Calculated properties

compound  symmetry  case  method  remark  result
zinc selenide  F-43m  V_Se at the perfect screw dislocation core, 1/2⟨110⟩ Burgers vector, ⟨110⟩ line direction, most stable core configuration found, defect spacing 16.0 Å along the line  HSE06 on r2SCAN geometries  the same calculation in r2SCAN missed its lab check in Si; the core shifts or is rebuilt, so it depends on the defects' spacing  defect–dislocation binding energy for q = +2, positive for attraction 1.33 eV; defect–dislocation binding energy for q = 0, positive for attraction 1.45 eV
Si2N2O  Cmc21  Fe on Si's site, net spin 3 μB at charge +1 and 4 μB at charge 0  r²SCAN  the spin is unsure  mass-weighted structural difference ΔQ = (Σ mi ΔR_i²)^½ between charge states +1 and 0 1.19 amu^½ Å; ΔR_max between charge states +1 and 0 0.11 Å
Cl_O in amorphous In-Ga-Zn-O (In:Ga:Zn = 2:2:1)  -  avg. over sites  r2SCAN + transition-state theory  a learned potential made the glass; not checked against measurements; a lower hop is often missed; one hop doesn't show how mobile it is  log10 k_hop for Cl relocating by its lowest-barrier hop, k in s⁻¹, q = +1, 100 °C -1.7; log10 k_hop for Cl relocating by its lowest-barrier hop, k in s⁻¹, q = +1, 250 °C 2.6; log10 k_hop for Cl relocating by its lowest-barrier hop, k in s⁻¹, q = +1, 400 °C 5.0
gas-phase abstraction Co(EtCp)2 + CH3 → Co(cyclo[C(CH2CH2)CHCHCHCH])(EtCp) + CH4  -  -  ωB97X-D3(BJ)  a species has a lower, rearranged form  ΔS_rxn at 298 K and 1 bar 3.8 J/(mol K); ΔZPE of reaction -0.4 kJ mol⁻¹
short-circuited TiN(111)/AlN(0001)/TiN(111) capacitor with a wurtzite film and Ti-terminated electrodes  -  8 cation planes thick, rock-salt TiN strained to fit the film, abrupt single-domain model, with 1 N added for each outermost cation at its top interface, polarized away from the top interface, planes counted from the interface that the polarization points away from  r2SCAN+rVV10  not checked against measurements; an electrode reconstructed  cation–anion polar displacement along the film normal in cation plane 1 0.56 Å; cation–anion polar displacement along the film normal in cation plane 2 0.56 Å; cation–anion polar displacement along the film normal in cation plane 3 0.57 Å; cation–anion polar displacement along the film normal in cation plane 4 0.57 Å; cation–anion polar displacement along the film normal in cation plane 5 0.57 Å; cation–anion polar displacement along the film normal in cation plane 6 0.57 Å
As vacancy near the interface of Al2O3 on As-terminated GaAs(001)  -  6.5 Å into the GaAs from interface 1, the upper As-terminated (001) face of GaAs against Al2O3, at a site bonded to 4 Ga  HISS  one site in one model; one charge is only metastable; the same calculation in HSE06 missed its lab check  defect transition level (+2/+1) above EV of GaAs -0.12 eV
isolated N adatom on Rh(100)  -  -  r2SCAN+rVV10  the program warned about an electronic state  distance to the closest Rh atom at the energetically most favorable site 2.01 Å; height above the topmost atom of the clean surface at the most stable adsorption site 0.77 Å; q_Bader at the most stable adsorption site -0.83 e; absolute Hirshfeld spin moment of the adatom at its most stable site 0.00 Bohr magnetons
gaseous Ni(EtCp)F  -  name: (ethylcyclopentadienyl)fluoronickel  G0W0@ωB97X-D3(BJ)//ωB97X-D3(BJ)  not checked against measurements  ionization energy of occupied level 31, counted from the highest, degenerate levels grouped 14.9 eV; ionization energy of occupied level 32, counted from the highest, degenerate levels grouped 15.0 eV; ionization energy of occupied level 33, counted from the highest, degenerate levels grouped 15.7 eV; ionization energy of occupied level 34, counted from the highest, degenerate levels grouped 15.7 eV; ionization energy of occupied level 35, counted from the highest, degenerate levels grouped 17.3 eV; ionization energy of occupied level 36, counted from the highest, degenerate levels grouped 18.4 eV
hydrogen ingress at the (10-11) face of ruthenium  -  1.5 × 10¹⁴ H atoms/cm², from the preferred adsorption site to the preferred site up to 2.15 Å below the surface, tunneling not included  BEEF-vdW + harmonic transition-state theory on rescaled rev-vdW-DF2 geometries and vibrations  the same calculation in rev-vdW-DF2 missed its lab check  log₁₀ k (T = 200 °C, k in s⁻¹) -3.6; log₁₀ k (T = 300 °C, k in s⁻¹) -0.7; log₁₀ k (T = 400 °C, k in s⁻¹) 1.3
tungsten  Pm-3n  S–vacancy complex, energetically favoured W site, S bonded to 8 W, with vacancy creation, precursor H2S releasing H2 as S source  r2SCAN+rVV10 on rescaled r2SCAN geometries  not checked against measurements  solution energy without ZPE correction 2.18 eV; solution energy including r2SCAN zero-point energy 2.09 eV
Cu  Fm-3m  randomly placed Co atoms on Cu sites, 2.9 per 100 lattice sites, begun with parallel moments  GGA-PBEsol  a cell was relaxed with other moments than it ended with  estimated relative weight of Cu states in the Fermi-level PDOS 78 %; estimated relative weight of Co states in the Fermi-level PDOS 22 %
zinc-blende SiGe  -  interstitial Co (Co_i), an ordered alloy, charge +1, spin 1, about Td symmetry, nucleus: Si with 4 Ge at 2.40 to 2.44 Å and 1 Co at 2.45 Å, 2.45 Å from the atom with the most spin, mean of 4 alike  HSE  -  net spin within the atom's Voronoi cell 0.023 electrons; PAW-sphere s spin population of the atom 0.001 electrons; PAW-sphere p spin population of the atom 0.014 electrons; d-orbital spin population in the atom's PAW sphere -0.003 electrons
reactant complex of the gas-phase abstraction Ni(EtCp)2 + CH3 → Ni(cyclo[C(CHCH3)CHCHCHCH])(EtCp) + CH4  -  multiplicity = 2  ωB97X-D3(BJ)  -  S_rel (298 K, 1 bar, separated reactants as zero) -166.8 J/(mol K); nickel–carbon interatomic distance for the additional bond joining the reactants 1.93 Å; Mayer bond order (MBO) of the additional Ni–C bond linking the reactants 0.99; Hirshfeld fragment charge (first reactant) 0.09 e; total spin population on the atoms of the first reactant 1.07
bilayer of GaSe-type Ga2SeTe (Se-Ga-Ga-Te from the bottom) in AbbA CaaC stacking  -  site letters run upward through the stack, cations lowercase and anions uppercase  r2SCAN+rVV10  -  perpendicular distance between facing atomic planes of neighbouring layers 3.449 Å; interlayer shear mode (SM) frequency for rigid layers 11.7 cm^-1; interlayer breathing frequency ωLB in the rigid-layer model 22.3 cm^-1
gas-phase reaction SiCl3F + HF → SiCl2F2 + HCl  -  -  transition-state theory with Eckart tunneling on ωB97M-V//ωB97X-D3(BJ)  this method missed its lab check on rates  log10 k_HPL at 100 °C (k in cm³/molecule/s) -29.1; log10 k_HPL at 200 °C (k in cm³/molecule/s) -25.7; log10 k_HPL at 300 °C (k in cm³/molecule/s) -23.5; log10 k_HPL at 400 °C (k in cm³/molecule/s) -21.9
single S atom inserted into amorphous TaN  -  average over simulation cells  r2SCAN on a learned potential's geometries  a learned potential made the glass; too high, as those sites weren't relaxed in DFT  median of E_site − E_min over the other sites 4.02 eV
amorphous In-Ga-Zn-O (In:Ga:Zn = 1:3:6)  -  metal atom (of those within 4 Å) whose 1s level changes most at interstitial H (charge +1)  r²SCAN  such values missed their lab check; a learned potential made the glass; some sites include a lasting rearrangement of the glass  mean absolute ⁷¹Ga NQCC (C_Q) across 6 sites where that atom is Ga 16.9 MHz; ⁷¹Ga nuclear quadrupole coupling constant C_Q (smallest absolute value, 6 sites with Ga in that position) 9.7 MHz; ⁷¹Ga nuclear quadrupole coupling constant C_Q (largest absolute value, 6 sites with Ga in that position) 29.7 MHz; 1σ spread in the absolute ⁷¹Ga quadrupole coupling constant C_Q across 6 sites where the atom is Ga 7.4 MHz
gallium phosphide  -  Ta-on-Ga substitution (Ta_Ga), charge 0, spin 1, about Td symmetry, nucleus: Ta with 4 P at 2.42 to 2.43 Å, part of the defect and with the most spin  HSE  -  net spin within the atom's Voronoi cell 1.383 electrons; PAW-sphere s spin population of the atom 0.230 electrons; PAW-sphere p spin population of the atom -0.001 electrons; d-orbital spin population in the atom's PAW sphere 1.109 electrons; atomic f spin population ρf (PAW sphere) -0.001 electrons
hydrogenated amorphous carbon with 36 atomic percent hydrogen (simulated as C96H54)  -  reaction C=C + HBr → C(Br)-CH of one molecule with one C=C bond, at one 1.34 Å bond picked for a low transition state, with the attacked C bonded to 3 C, and the double bond's other C to 1 H and 2 C at angles of 119° and 126° to the bond  r2SCAN on r2SCAN+rVV10 geometries  not checked against measurements; the glass is a bond-switching model  E(pre-reaction complex) − E(empty glass) − E(free molecule) 0.26 eV
(0001)-oriented wurtzite Al0.86Sc0.14N between short-circuited (110)-oriented MoSi2 electrodes  -  8 cation planes thick, ordered alloy with zigzag chains of the rarer cation, tetragonal MoSi2 strained to fit the film, abrupt single-domain model  LDA on r2SCAN+rVV10 geometries  not checked against measurements; the electrode is strained by up to 7.5%; an electrode reconstructed  Ez in the film (+z along the out-of-plane polarization) 1.3 MV/cm
hydroxylated β-Ga2O3(010), with 5.8 terminal OH and 5.8 bridging OH per nm²  -  Sn atom (in C4H13N2OSn; bonded to 2 N and O, and to 3 O of the surface) of the adsorbed product of the step O-Sn(NMe2)3* + H2O → O-Sn(NMe2)2(OH)* + HNMe2 (earlier: Sn(NMe2)4 binds at O-H and loses NMe2 as HNMe2), coverage 0.73 per nm²  r2SCAN+rVV10  the product may have lower forms  d_min(Sn–N) 2.06 Å; largest bonded Sn–N distance 2.23 Å; d(Sn–O) 2.17 Å; minimum adsorbate–substrate bond length d(Sn–O) 2.05 Å; d_max(Sn–O) to the surface 2.11 Å; z coordinate relative to the highest non-hydrogen atom of the slab without adsorbate 0.2 Å
HfZrO4  Pc  Si on Hf's site next to a vacancy of O, on the O site with 2 Hf + 1 Zr neighbours at a mean 2.11 Å, net spin 0 μB at charge 0 and 1 μB at charge -1, in a metastable form at charge 0  r²SCAN  one vibration describes it poorly; such values missed their lab check  Huang–Rhys factor for lattice relaxation after the charge-state change -1 → 0, evaluated in charge state 0 20; ħω_eff, charge state q = 0, along the 0/-1 configuration coordinate 40 meV; ħω_eff, charge state q = -1, along the 0/-1 configuration coordinate 26 meV
gas-phase dissociative electron attachment e⁻ + NbF5(NMe3) → NbF4(NMe3) + F⁻  -  -  r2SCAN-D4//ωB97X-D3(BJ)  not checked against measurements  thermochemical onset at 0 K 2.34 eV
rhombohedral LaAlO3  R-3c  Hf on Al's site next to N on O's site, charge +2  r²SCAN  such values missed their lab check, which had only other elements  initial-state La 3d core-level binding-energy shift relative to the perfect crystal (single atom 2.8 Å from the defect center, lower value of the 2 inequivalent sites at that distance) -0.30 eV; initial-state ΔEB(La 3d) w.r.t. perfect crystal (one atom at r = 2.8 Å from defect center, higher-valued of 2 site types at this r) 0.00 eV; ΔEB(Al 2p) w.r.t. perfect bulk (initial-state approx., 1 atom, 2.8 Å from defect center) 0.07 eV; ΔEB(La 3d) w.r.t. perfect bulk (initial-state approx., 1 atom, 3.1 Å from defect center) 0.26 eV
rutile TiO2 supercell (16 formula units) with 1 Lu and 1 Ta substituting for Ti atoms  -  most stable configuration found, fully relaxed cell, monoclinic Cm, parent rutile axes with a ≤ b, monodomain, constant strain, T = 0 K  r2SCAN+rVV10 with PBEsol's Born charges and ε∞  this method missed its lab check; the rutile cell can't hold a distortion that may lower it; a very soft mode makes the permittivity uncertain along one axis; functionals disagree on how polar it is; the cell is polar, so this may be a frozen ferroelectric's response; undoped rutile TiO2 comes out much too soft  ⟨εs⟩ 407; static dielectric tensor component εaa 369; static κ along the b axis 369; static dielectric constant along c 484
reaction in water of the OH⁻ anion with the silicon nitride model compound Si(OH)3-NHSi(NH2)3 to break the Si–N bond  -  plus 3 explicit H2O, etchant conc. 1 M, proceeding associatively  r2SCAN-D4/SMD//B3LYP-D4  this method missed its lab check  G_rel of the product complex (25 °C, reference: infinitely separated reactants) -46.6 kJ mol⁻¹
the aqueous equilibrium [Y(C2H3O2)(H2O)6]²⁺ ⇌ [Y(C2H3O2)(OH)(H2O)5]⁺ + H⁺  -  ligand, in any protonation state: acetate  ωB97M-V/SMD//B3LYP-D4 with 12 explicit outer waters plus a DLPNO-CCSD(T) correction found without them  the same calculation in ωB97M-V/SMD missed its lab check; the method's mean absolute error on like measurements is 1.9 log units  acidity constant pK_a at 25 °C 7.9
amorphous indium gallium oxide with an atomic In:Ga ratio of 2:1  -  O atom (bonded to 1 In and 2 Ga; 2.88 Å from the defect) at an O vacancy (charge 0; the missing O was bonded to 2 In and 2 Ga; nearest metals In at 1.7 Å, Ga at 1.7 Å, In at 2.1 Å, Ga at 2.9 Å and Ga at 3.6 Å)  LAK on r2SCAN geometries  such values missed their lab check; a learned potential made the glass; includes a lasting rearrangement of the glass  ¹⁷O quadrupole coupling C_Q (eQV_zz/h) 4.70 MHz
a-SiO2 with 4.1 surface OH sites per nm²  -  band of the bend of OH bonded to Si (mixed with the motion of the slab's own bonds; Si-O stretch of OH bonded to Si; the 2nd highest in wavenumber of 3 such; one mode per cell) at the reacting site before the step O-H* + SiMe3(NMe2) → O-SiMe2(NMe2)* + CH4, 1.5 nm² surface cell  GGA-PBEsol  not checked against measurements; one small patch, and a learned potential made the glass; less sure, as it couples to atoms that were held  IR intensity per cell with the field normal to the surface 55 km/mol
CoCl2(10-14) with one added CoCl2 unit  -  reaction Co* + 2 Cl* + 2 HI(g) → CoI2(g) + 2 HCl(g) at the added Co atom (originally bonded to 4 Cl), 1.49 nm² cell  RPBE//r2SCAN+rVV10  r2SCAN+rVV10 missed its lab check on which materials etch; its electronic state is in doubt  ΔE_rxn per atom removed (overall reaction) -0.10 eV
aluminum nitride  -  complex of an Y-on-Al substitution and a Ca-on-Al substitution (Y_Al–Ca_Al), charge +1, spin 1, about Cs symmetry, nucleus: Ca with 5 N at 2.19 to 2.69 Å, part of the defect, 2.21 Å from the atom with the most spin  r2SCAN on HSE06 geometries  the isotropic part lacks core polarization  ⁴³Ca Fermi-contact hyperfine constant -14.7 MHz; anisotropic ⁴³Ca hyperfine constant b (A∥ = a + 2b) -3.74 MHz
O vacancy close to the Si(001)/HfSiO4 interface  -  0.7 Å into amorphous HfSiO4 from interface 2, the lower Si(001) face against HfSiO4, site bonded to 2 Hf + 1 Si  HSE  one site in one model; not converged with the cell's size; a lower structure may be missing; this method missed its lab check  thermodynamic transition level ε(+2/0) relative to the Si valence band maximum 0.01 eV; Ec − E(+2/0), Si 1.11 eV; thermodynamic charge-state transition energy (+2/0) measured from the valence band top of amorphous HfSiO4 3.33 eV; separation between the amorphous HfSiO4 conduction-band edge and the +2/0 trap level, EC − Et 2.57 eV